Simulation summary

compound; symmetry; case; method; result
La2Ir3GaSi4; No. 115; pressure: 6 GPa; PET-MAD-S 1.6 (machine-learned potential); cell volume per atom 17 Å^3/atom
Zn2Hg2SSe3; R3m; -; PET-OMat-S (machine-learned potential); "single-crystal elastic constant C44 16.08 GPa; Poisson's ratio (Voigt–Reuss–Hill average) 0.331; polycrystalline P-wave velocity 3.410 km/s; polycrystalline transverse sound velocity 1.715 km/s; elastic Debye temperature θD 192.9 K"
infinite-layer SrCuO2; No. 123; pressure: 4 GPa; optB88-vdW; cell volume per atom 13 Å^3/atom
Ag2CrO2; No. 164; ↑↑ spin arrangement; PBEsol; magnetic moment per atom 0.5 μB/atom
Cu2SnTe3; Cc; -3% uniaxial strain along [001]; r2SCAN; cell volume per atom 28 Å^3/atom
PbBi2O6; P-31m; -; r2SCAN; elastic Debye temperature θD 277.9 K
YCuO3; No. 221; -; SevenNet-0 (machine-learned potential); K0 188 GPa
PdNiGe2; No. 11; -; r2SCAN; "shortest Pd nearest-neighbour distance 2.496 Å; longest Pd bond length in the first coordination shell 2.950 Å"
C4H2N4S4; C2/c; at 6 GPa; HSE06+D3; "longest H bond length in the first coordination shell 1.080 Å; volume change -23.09 %"
CdCo3V4O12; No. 204; -; r2SCAN; "theoretical density 5.800 g/cc; average nearest-neighbour interatomic distance 1.973 Å; a-axis length 7.320 Å; mean distance between the cadmium site and the 12 closest atoms 2.599 Å"
Li8ZrSnO8; No. 38; -; PBEsol; cell volume per atom 11 Å^3/atom
LiZn2GaO4; I-42m; -; PBEsol; "single-crystal elastic constant C13 106.4 GPa; single-crystal elastic constant C33 151.7 GPa; single-crystal elastic constant C44 71.63 GPa; Poisson's ratio (Voigt–Reuss–Hill average) 0.338; polycrystalline P-wave velocity 5.904 km/s; polycrystalline transverse sound velocity 2.922 km/s"